ZrCaO$_3$ (#161) by r2SCAN meta-GGA → avg. Bader charge (Ca) 1.59 e, avg. Bader charge (Zr) 2.65 e, avg. Bader charge (O) -1.41 e
SnCr$_2$MnO$_6$ (#146) by r2SCAN+U → band gap pressure coefficient 12.7 meV/GPa, computed volume deformation potential of the band gap a$_V$ -2.49 eV, computed direct-gap volume deformation potential a$_V$ -0.11 eV, volume dependence of the magnetic moment, ∂ln m/∂ln V 0.20, bulk modulus under hydrostatic loading 196 GPa
NiPt(NH$_3$)$_4$(C$_2$O$_4$)$_2$·4H$_2$O (#23) by r2SCAN+U+rVV10 → width of the fully spin-polarized energy window below the VBM 0.02 eV, energy separation between the spin-up and spin-down conduction band minima 0.00 eV
Pt$_6$Ge$_2$Si (#189) by r2SCAN meta-GGA → DOS at E$_F$ 0.21 per eV per atom
HgZn3O4 (Pmn21) by r2SCAN meta-GGA → avg. Bader charge (Hg) 0.93 e, avg. Bader charge (Zn) 1.29 e, avg. Bader charge (O) -1.20 e
ordered Hf$_2$In$_{0.5}$Al$_{0.5}$C (#164) by r2SCAN meta-GGA → elastic tensor component C$_{11}$ 301 GPa, elastic tensor component C$_{12}$ 67.2 GPa, elastic tensor component C$_{13}$ 67.6 GPa, elastic tensor component C$_{33}$ 268 GPa, elastic tensor component C$_{44}$ 99.5 GPa, elastic tensor component C$_{14}$ -0.4 GPa
In$_2$ZnPt$_2$RhY$_3$ (#38) by r2SCAN meta-GGA → avg. Bader charge (Y) 1.73 e, avg. Bader charge (Rh) -1.30 e, avg. Bader charge (Pt) -1.88 e, avg. Bader charge (Zn) -0.12 e, avg. Bader charge (In) -0.01 e
FeV3S6 (R-3) by r2SCAN meta-GGA → closest V–S contact distance 2.36 Å, closest Fe–S contact distance 2.43 Å
PdRuNb$_6$ (#139) by r2SCAN meta-GGA → reflectance at a wavelength of 450 nm 59 %, reflectance at a wavelength of 550 nm 66 %, reflectance at a wavelength of 633 nm 68 %, reflectance at a wavelength of 650 nm 69 %
Cr$_2$GaTlO$_8$ (#164) by r2SCAN with spin–orbit coupling → valence-band spin splitting Δ$_v$ 0.00 meV, coefficient α of the SOC-induced valence-band spin splitting 0.00 eV Å, spin splitting of the conduction band 0.00 meV, spin-splitting coefficient α$_{CB}$ 0.00 eV Å
Sc$_6$As$_3$PS$_2$ (#12) by r2SCAN meta-GGA → number of electrons in occupied 3p states per P atom 4.1, phosphorus 3p band centre (filled states only, Fermi level at zero) -3.40 eV, number of electrons in occupied 3p states per S atom 4.8, sulfur 3p band centre (filled states only, Fermi level at zero) -5.21 eV
Na$_6$OBr$_4$ (#167) by r2SCAN meta-GGA → magnitude of C$_Q$(O) 0.907 MHz, O NQR frequency ν$_{NQR}$ (highest line) 0.272 MHz
C$_{12}$H$_{22}$Si$_2$ (#14) by r2SCAN+rVV10 → K/μ 1.75, longitudinal sound velocity v$_L$ 3.82 km/s, S-wave velocity V$_S$ 2.18 km/s, average speed of sound 2.42 km/s, θ$_{Debye}$ 342 K, minimum lattice thermal conductivity 1.0 W m-1 K-1
Pd$_2$La$_2$GeSb (#187) by r2SCAN meta-GGA → number of electrons in occupied 4s states per Ge atom 1.4, germanium 4s band centre (filled states only, Fermi level at zero) -8.17 eV, number of electrons in occupied 4p states per Ge atom 3.1, germanium 4p band centre (filled states only, Fermi level at zero) -1.80 eV, number of electrons in occupied 5s states per Sb atom 1.5, antimony 5s band centre (filled states only, Fermi level at zero) -9.57 eV
NbScP (#62) by r2SCAN meta-GGA → bulk modulus B$_0$ 148 GPa
ZrCu$_2$Te$_2$Se (#12) by r2SCAN shifted to the HSE06 gap → refractive index at 589 nm in a direction 40° from the a axis 3.61, real part of the refractive index for E ∥ b at 589 nm 3.68, refractive index at 589 nm at 32° to the c axis 4.27
MnTlAs$_3$S$_6$ (#159) by r2SCAN meta-GGA → shear modulus 10.9 GPa, elastic modulus (E) 26.9 GPa, lateral contraction ratio ν 0.23, ρ 4.14 g/cc, bulk modulus under hydrostatic loading 14.7 GPa, universal anisotropy 2.5
Al$_4$CuRhY$_2$ (#38) by r2SCAN meta-GGA → elastic tensor component C$_{44}$ 51.2 GPa, elastic tensor component C$_{55}$ 61.0 GPa, elastic tensor component C$_{66}$ 97.8 GPa
PtZr$_6$P$_2$ (#189) by r2SCAN meta-GGA → volume per atom 19.4 Å³ per atom
NbFeLi$_4$O$_6$ (#5) by r2SCAN+U → m$_e$* 14.00 m₀
BiY$_2$Rb$_3$Se$_6$ (#12) by r2SCAN+rVV10 → splitting of the top two valence bands 0.11 eV
BaSr3Pt2 (C2/m) by r2SCAN+rVV10 → enthalpy of formation -0.63 eV atom⁻¹
LuCl$_3$ (#148) by r2SCAN+rVV10 → ab-plane hole mass 4.1 m₀, m$_h$* along c 0.77 m₀
Eu$_2$CaB$_{10}$O$_{19}$ (#5) by r2SCAN meta-GGA → closest B–O contact distance 1.34 Å, closest Eu–O contact distance 2.21 Å, closest Ca–O contact distance 2.32 Å